formula	space group	method	remark	result
Ba2AcMoO6	P21/c	r²SCAN+U	-	electron mass (along b) 0.70 m_e; electron mass (at 4° from a) 0.82 m_e; electron mass (at 4° from the normal to the ab plane) 3.3 m_e
K3Pm2DyTe6	C2/m	HSE	4f levels left out	calculated least direct gap 2.50 eV; calculated band gap with spin-orbit coupling 1.58 eV; calculated least direct gap with spin-orbit coupling 2.38 eV